At the ωB97M-V/SMD//B3LYP-D4 with 12 explicit outer waters level, aqueous [Fe(H3SiO4)(OH)(H2O)4] (octahedral, quintet, ligand bound by 1 O, protonated at O ×3; ligand, in any protonation state: silicate) shows a Σq_IAO(outer H2O) of 0.06 e. At the ωB97M-V/SMD//B3LYP-D4 with 12 explicit outer waters level, [RhCl3(H2O)3]⁰(aq) (octahedrally coordinated, singlet spin state) shows a Σq_IAO(outer H2O) of 0.31 e.